First-principles data

Within DFT-r2SCAN, the Co3 Cu1 (110) surface (P4/mmm) (7.0 Å film) (remark: doubtful: it includes the strain energy of another functional's geometry) is found to have a surface formation energy of 2.25 J/m2.
Within r2SCAN+SOC, Cu2 Mg1 Y2 (P4/mbm) is found to have a heat of formation of -0.25 eV/atom.
Within MS1, Co1 Ir1 Si2 Sr1 (I-4m2) is found to have a density of states within about 0.4 eV of the Fermi energy of 0.314 states/eV per atom.
In3 Na4 Rh1 Se8 (R-3m) was studied in DFT-r2SCAN, where its volume per atom equals 23.2 A^3/atom.
A Cl atom occupying a S lattice site (site 2 of 3) in vanadium(III) sulfide (P-1) (1 in 18) was studied in DFT-r2SCAN (remark: doubtful), where its substitution energy equals -0.58 eV.
An As atom occupying a Si lattice site in Ca1 Rh1 Si1 (P4/nmm) (1 in 8) was studied in DFT-r2SCAN, where its cell parameter a equals 4.106 Å, its length of lattice vector c equals 6.995 Å, its mean dopant–neighbour distance over the 4 closest atoms equals 2.590 Å and its lattice volume change on a per-atom basis equals 0.626 %.
Within optB88-vdW, the (10-11) surface of Ca4Au2Ge (R-3m) (12.9 Å film) is found to have a density of states within about 0.2 eV of the Fermi energy of 0.414 states/eV per atom.
Within DFT-r2SCAN, the Fe1 Ge1 Ta1 (11-20) surface (P6_3mc) (4.1 Å film) is found to have a surface formation energy of 1.65 J/m2.